First-principles data

## TiTaMnIr, (110) film, about 9 Å thick, with Pt for the outermost Ir
DFT (r2SCAN) results
theoretical electronic band gap: 0.0 eV